aluminum phosphite [P6$_{3}$/m, no. 176], (10-11) slab, terminated by H over O and AlPO by r²SCAN => surface formation energy 0.3 J/m²
ZnIn$_{2}$Te$_{3}$Se [P1, no. 1], $\mathrm{Va_{Zn}}$ center by r2SCAN+rVV10 with HSE06 band edges (remark: further charges may be stable) => E(1-/2-) - E$_{VBM}$ 0.84 eV, E$_{CBM}$ - E(1-/2-) 0.80 eV
SrNi$_{2}$P$_{2}$ [I4/mmm, no. 139], (001) slab, terminated by half a plane of Sr over P by r²SCAN => E$_{vac}$ − E$_{F}$ 1.5 eV
Rh2O3(III)-type indium(III) oxide, (011) slab, terminated by half a plane of O over In (out of In$_{2}$O), InO (out of In$_{2}$O), half a plane of O and In, from the bulk band edges by HSE => VBM depth below vacuum 7.3 eV; vs observed: In2O3 (Ia-3): ionisation energy = 8.15 eV
Mn$_{0.75}$V$_{1.25}$O$_{5}$ [Pmmn, no. 59], randomly substituted solid solution by r2SCAN+rVV10 => mean atomic volume 12 Å³ per atom
Sc$_{3}$IrZn$_{2}$ [Cmmm, no. 65], (010) slab, terminated by Zn over Sc by r²SCAN => E$_{vac}$ − E$_{F}$ 4.0 eV
auric oxide [Fdd2, no. 43], (111) slab, terminated by O over Au, from the bulk band edges by r²SCAN => VBM depth below vacuum 7.1 eV
LiNbO3-type MgTiO3 [R3c], F on O's site by r2SCAN with HSE06 band edges (remark: further charges may be stable) => emission linewidth at 300 K for hole capture by the 0 charge state 0.67 eV
epsilon-Fe$_{5}$Al$_{8}$, (100) slab, terminated by 4 Al over 2 Fe by r²SCAN => atom-projected moment m of the Fe atoms closest to the surface 2.54 μ_B
Al2O3 [R-3c], Sn migration by the vacancy mechanism, corundum, on Al's site, paired with a vacancy of Al, charge -2 by r²SCAN (remark: 1 of the search's elastic bands or relaxations gave no result, which could hide a lower path) => E$_{mig}$ within the (0 0 1) plane 2.40 eV, energy of the highest-lying transition state in which the impurity atom moves 1.93 eV, 3D migration energy E$_{m}$ (upper bound) 2.58 eV
zinc oxysulfate [P2$_{1}$/m, no. 11], $\mathrm{Va_{Zn}}$ center, 2e site at (0.37, 0.25, 0.26), most favorable growth conditions for the defect by r2SCAN with HSE06 band edges (remark: further charges may be stable) => formation energy with the Fermi level at midgap 1.35 eV
NaLi$_{3}$SiO$_{4}$ [I4$_{1}$/a, no. 88], $\mathrm{Li_{Si}}$ center, defect formation energy minimized over growth conditions by r2SCAN with HSE06 band edges => formation energy with the Fermi level at midgap 1.73 eV
AlCrSe$_{3}$ [Cmc2$_{1}$, no. 36], (010) slab, terminated by Se over Se and Al by r2SCAN+rVV10 => vertical relaxation of surface selenium (negative towards the centre of the slab) 0.00 angstrom
SrIr2O6 [P-31m], (10-11) surface, ending in 2 O over Ir by r²SCAN => atom-projected moment m of the Ir atoms closest to the surface 0.56 μ_B
La$_{3}$ScO$_{6}$ [R-3, no. 148], (21-34) slab, terminated by LaO over LaO and O, from the bulk band edges by HSE => VBM depth below vacuum 5.4 eV
monoclinic ZrO2 [P21/c], Ge on Zr's site next to La on Zr's site by HSE (remark: the host may rearrange around La_Zr(+2)) => binding energy of the complex for Fermi level at the host's own trapped hole's level (> 0 is attractive) 0.51 eV
yttrium molybdate [Pba2, no. 32], $\mathrm{Co_{Mo}}$ center, crystallographic site 4c, frac. coords. [0.2, 0.51, 0.09] by DD-RSH-CAM => E(1+/1-) - E$_{VBM}$ 1.92 eV, E$_{CBM}$ - E(1+/1-) 5.10 eV, E(1-/2-) - E$_{VBM}$ 4.31 eV, E$_{CBM}$ - E(1-/2-) 2.72 eV, E(2-/3-) - E$_{VBM}$ 4.49 eV, E$_{CBM}$ - E(2-/3-) 2.53 eV
scheelite lutetium orthovanadate, neutral $\mathrm{Va_{Lu}}$ center, Lu-rich by r²SCAN => defect formation energy without geometry optimisation 16.48 eV, change in net magnetisation 1 μ_B
LaInTeO$_{6}$ [P312, no. 149], (10-10) slab, terminated by In over 2 O, from the bulk band edges by HSE => electron affinity χ 2.6 eV
CaZr$_{0.125}$Sn$_{0.875}$O$_{3}$ [Pnma, no. 62], randomly substituted solid solution by r²SCAN => mixing energy -1.6 meV atom⁻¹, regular solution parameter Ω -0.071 eV per shared site, D$_{calc}$ 5.43 g/cc, (V − V$_{Vegard}$)/V$_{Vegard}$ 0.0 %
c-silicon, $\mathrm{Ge_{Si}}$-$\mathrm{Va_{Si}}$ associate by HSE => binding energy of the complex for Fermi energy at the valence band edge (> 0 is attractive) 0.25 eV, binding energy of the complex for Fermi energy at mid-gap (> 0 is attractive) 0.22 eV, binding energy of the complex for neutral defects (> 0 is attractive) 0.22 eV
β-Ga2Se3 [Cc], Ga on Se's site, site 4a at 0.13 0.41 0.36, in the growth that favours it most by r2SCAN with HSE06 band edges (remark: further charges may be stable) => ΔE$_{f}$(q = -3) with the Fermi energy at the VBM 8.37 eV
Zr$_{5}$Sn$_{3}$B [P6$_{3}$/mcm, no. 193], (0001) slab, terminated by Zr$_{3}$Sn$_{3}$ over Zr$_{2}$B by r²SCAN => E$_{vac}$ − E$_{F}$ 4.2 eV
YCrI$_{6}$ [C2, no. 5] by r2SCAN+U+rVV10 => μ_Cr 3.20 μ_B